DFT results

bare Co(0001), reaction MoO2Cl2 → MoOCl2* + O* at a full inhibitor layer of (dimethylamino)trimethylsilane (bound by SiMe3(NMe2) → SiC5H14N* + ½ H2; 2.0 per nm²), 1.47 nm² cell, gas at 10 Pa by transition-state theory on optB88-vdW//r2SCAN+rVV10 (remark: not checked against measurements; its electronic state is in doubt; with estimated vibrations) → log10 of the rate constant of the reaction from the adsorbed state in s⁻¹ (400 °C) 6.3
amorphous Si₃N₄, surface groups: 4.3 NH₂/nm² + 4.3 NH/nm², reaction [C4H11N]* + HfCl4 → [C4H11N]·HfCl4 at a full inhibitor layer of butylamine (bound by BuNH2 → C4H11N*; 1.7 per nm²), less one molecule per cell,, 1.16 nm² surface unit cell, gas-phase pressure of 10 Pa by transition-state theory on HSE06-D3(BJ)//r2SCAN+rVV10 (remark: not checked against measurements; its edge-sharing tetrahedra may be unusually reactive; one patch of a glass that a learned potential made; the reference layer relaxed to a lower form; the slab has a lower form; with estimated vibrations) → log10 of the rate constant of the reaction from the adsorbed state in s⁻¹ (250 °C) -10.1
bare Cu(111), reaction Ru(EtCp)2 → Ru(EtCp)* + EtCp* (Ru(EtCp)2 = bis(ethylcyclopentadienyl)ruthenium) at a full inhibitor layer of hexanethiol (bound by HexSH → C6H13S* + ½ H2; 6.1 per nm²), less one molecule per cell,, 1.48 nm² cell, gas at 10 Pa by transition-state theory on rev-vdW-DF2//r2SCAN+rVV10 (remark: not checked against measurements; from a constrained structure, not a true saddle; the inhibitors move aside, over an unknown barrier; with estimated vibrations) → log10 of the rate constant of the reaction from the adsorbed state in s⁻¹ (250 °C) -47.2
clean (110) surface of molybdenum, reaction PhSH → S* + C6H5* + H* (in which further bonds part too; PhSH = benzenethiol), 1.12 nm² surface unit cell, gas-phase pressure of 10 Pa by transition-state theory on rev-vdW-DF2//r2SCAN+rVV10 (remark: this method missed its lab check on sticking probabilities; with estimated vibrations) → log10 of the rate constant of the reaction from the adsorbed state in s⁻¹ (250 °C) 8.4
amorphous Ta₂O₅ surface with an OH density of 4.7 nm⁻², reaction Hf(NMe2)4 → Hf(NMe2)3* + NMe2* (Hf(NMe2)4 = tetrakis(dimethylamido)hafnium), 1.27 nm² surface unit cell, gas-phase pressure of 10 Pa by transition-state theory on rev-vdW-DF2//r2SCAN+rVV10 (remark: this method missed its lab check on sticking probabilities; crowded by its periodic images; one patch of a glass that a learned potential made; the slab has a lower form; with estimated vibrations) → log10 of the rate constant of the reaction from the adsorbed state in s⁻¹ (250 °C) 8.8
amorphous SiO₂ surface with an OH density of 4.1 nm⁻², reaction [C6H5N]H* + MoO2Cl2 → [C6H5N]MoO2Cl* + HCl at a full inhibitor layer of aniline (bound by aniline + OH* → C6H6N* + H2O; 3.4 per nm²), 1.45 nm² surface unit cell, gas-phase pressure of 10 Pa by transition-state theory on rev-vdW-DF2//r2SCAN+rVV10 (remark: not checked against measurements; one patch of a glass that a learned potential made; the slab has a lower form; with estimated vibrations) → log10 of the rate constant of the reaction from the adsorbed state in s⁻¹ (400 °C) -0.6
clean (110) surface of tungsten, reaction Hf(NMe2)4 → Hf(NMe2)3* + NMe2* (Hf(NMe2)4 = tetrakis(dimethylamido)hafnium) at a full inhibitor layer of 1,3-dimethylimidazol-2-ylidene (bound by IMe → C5H7N2* + ½ H2; 3.4 per nm²), less one molecule per cell,, 1.48 nm² surface unit cell, gas-phase pressure of 10 Pa by transition-state theory on optB88-vdW//r2SCAN+rVV10 (remark: not checked against measurements; with estimated vibrations) → log10 of the rate constant of the reaction from the adsorbed state in s⁻¹ (250 °C) -12.1
amorphous HfO₂ surface with an OH density of 6.7 nm⁻², reaction O-H* + Hf(MeCp)2Me(OMe) → O-Hf(MeCp)2(OMe)* + CH4 (Hf(MeCp)2Me(OMe) = methoxo(methyl)bis(methylcyclopentadienyl)hafnium) at a full inhibitor layer of butanethiol (bound by BuSH + OH* → C4H9S* + H2O; 3.3 per nm²), 1.19 nm² surface unit cell, gas-phase pressure of 10 Pa by transition-state theory on ωB97M-V//r2SCAN+rVV10 (remark: not checked against measurements; a surface atom is drawn up, over an unknown barrier; an unconfirmed saddle; one patch of a glass that a learned potential made; with estimated vibrations) → log10 of the rate constant of the reaction from the adsorbed state in s⁻¹ (250 °C) -16.0
clean (0001) surface of ruthenium, reaction [C5H7N2]* + Ru(tmm)(CO)3 → [C5H7N2]Ru(tmm)(CO)2* + CO (Ru(tmm)(CO)3 = tricarbonyl(trimethylenemethane)ruthenium) at a full inhibitor layer of 1,3-dimethylimidazol-2-ylidene (bound by IMe → C5H7N2* + ½ H2; 3.8 per nm²), 1.57 nm² surface unit cell, gas-phase pressure of 10 Pa by transition-state theory on rev-vdW-DF2//r2SCAN+rVV10 (remark: not checked against measurements; from a constrained structure, not a true saddle; with estimated vibrations) → log10 of the rate constant of the reaction from the adsorbed state in s⁻¹ (250 °C) -30.8
H-passivated Si(100)-2×1 with each dimer atom bonded to one H, reaction Si-H* + BuSH → Si-SBu* + H2 (BuSH = butanethiol), 1.18 nm² surface unit cell, gas-phase pressure of 10 Pa by transition-state theory on ωB97M-V//r2SCAN+rVV10 (remark: r2SCAN+rVV10 missed its lab check on sticking probabilities; with estimated vibrations) → log10 of the rate constant of the reaction from the adsorbed state in s⁻¹ (250 °C) -6.4
amorphous Al₂O₃ surface with an OH density of 7.2 nm⁻², reaction O-H* + MoO2Br2 → O-MoO2Br* + HBr at a full inhibitor layer of aniline (bound by aniline + OH* → C6H6N* + H2O; 4.5 per nm²), 1.11 nm² surface unit cell, gas-phase pressure of 10 Pa by transition-state theory on HSE06-D3(BJ)//r2SCAN+rVV10 (remark: not checked against measurements; from a constrained structure, not a true saddle; one patch of a glass that a learned potential made; the slab has a lower form; the top may be a constrained point on the way into the layer; with estimated vibrations) → log10 of the rate constant of the reaction from the adsorbed state in s⁻¹ (400 °C) 1.1
amorphous TiO₂ surface with an OH density of 4.1 nm⁻², reaction MoCl5 → MoCl4* + Cl* at a full inhibitor layer of acetylacetone (enol) (bound by Hacac + OH* → C5H7O2* + H2O; 2.0 per nm²), 1.46 nm² surface unit cell, gas-phase pressure of 10 Pa by transition-state theory on HSE06-D3(BJ)//r2SCAN+rVV10 (remark: not checked against measurements; from a constrained structure, not a true saddle; one patch of a glass that a learned potential made; the top may be a constrained point on the way into the layer; with estimated vibrations) → log10 of the rate constant of the reaction from the adsorbed state in s⁻¹ (400 °C) 11.7
disordered RuO₂ layer on Ru(0001), with 3.8 OH per nm² (a model of ruthenium's native oxide), reaction HfCl4 → HfCl3* + Cl* at a full inhibitor layer of aniline (bound by aniline + OH* → C6H6N* + H2O; 3.8 per nm²), 1.57 nm² surface unit cell, gas-phase pressure of 10 Pa by transition-state theory on rev-vdW-DF2//r2SCAN+rVV10 (remark: not checked against measurements; from a constrained structure, not a true saddle; its electronic state is in doubt; one patch of a glass that a learned potential made; the top may be a constrained point on the way into the layer; with estimated vibrations) → log10 of the rate constant of the reaction from the adsorbed state in s⁻¹ (250 °C) 0.0
amorphous MoO₃ with an OH density of 4.1 nm⁻², as a model of native Mo oxide, reaction Ru(acac)2(CO)2 → Ru(acac)2(CO)* + CO (Ru(acac)2(CO)2 = bis(acetylacetonato)dicarbonylruthenium), 1.46 nm² surface unit cell, gas-phase pressure of 10 Pa by transition-state theory on optB88-vdW//r2SCAN+rVV10 (remark: r2SCAN+rVV10 missed its lab check on sticking probabilities; an upper limit; from a constrained structure, not a true saddle; its electronic state is in doubt; one patch of a glass that a learned potential made; with estimated vibrations) → log10 of the rate constant of the reaction from the adsorbed state in s⁻¹ (250 °C) -5.4
TiN (100), bare, reaction Mo(PhEt)2 → Mo(PhEt)* + PhEt* (Mo(PhEt)2 = bis(ethylbenzene)molybdenum) at a full inhibitor layer of acetylacetone (enol) (bound by Hacac → C5H7O2* + ½ H2; 3.4 per nm²), less one molecule per cell,, 1.78 nm² surface unit cell, gas-phase pressure of 10 Pa by transition-state theory on optB88-vdW//r2SCAN+rVV10 (remark: not checked against measurements; from a constrained structure, not a true saddle; its electronic state is in doubt; with estimated vibrations) → log10 of the rate constant of the reaction from the adsorbed state in s⁻¹ (250 °C) -38.9
m-ZrO₂(1̄11) hydroxylated with 4.5 bridging OH nm⁻², reaction O-H* + Ru(tmm)(CO)3 → O-Ru(CO)3(tmm·H)* (Ru(tmm)(CO)3 = tricarbonyl(trimethylenemethane)ruthenium) at a full inhibitor layer of bis(dimethylamino)dimethylsilane (bound by SiMe2(NMe2)2 + H* → SiC4H12N* + C2H7N; 2.3 per nm²), less one molecule per cell,, 1.33 nm² surface unit cell, gas-phase pressure of 10 Pa by transition-state theory on ωB97M-V//r2SCAN+rVV10 (remark: not checked against measurements; with estimated vibrations) → log10 of the rate constant of the reaction from the adsorbed state in s⁻¹ (250 °C) -3.2
native oxide of tungsten, modeled as amorphous WO₃ with 4.1 OH per nm², reaction O-H* + MoCl5 → O-MoCl4* + HCl at a full inhibitor layer of butanethiol (bound by BuSH + OH* → C4H9S* + H2O; 4.1 per nm²), less one molecule per cell,, 1.46 nm² surface unit cell, gas-phase pressure of 10 Pa by transition-state theory on HSE06-D3(BJ)//r2SCAN+rVV10 (remark: not checked against measurements; from a constrained structure, not a true saddle; one patch of a glass that a learned potential made; the constraint may raise the top; the true top may be higher; with estimated vibrations) → log10 of the rate constant of the reaction from the adsorbed state in s⁻¹ (400 °C) 4.0